## O_i near the SiO2/Si0.75Ge0.25(001) interface, Si0.75Ge0.25 coherently strained to Si, 1.9 Å into the amorphous SiO2 from interface 1, bonded to 1 Ge + 2 Si at charge +1, bonded to 2 Si at charge -2
HSE06 results
remark: one site in one model; one charge is only metastable; this method missed its lab check; includes rebonding
ε_vert(-1→0) − E_VBM(Si0.75Ge0.25): 0.50 eV
energy gained by relaxing the defect in charge state 0 from the geometry of charge state -1: 1.68 eV
ΔQ between the relaxed geometries of charge states 0 and -1: 10.5 amu^½ Å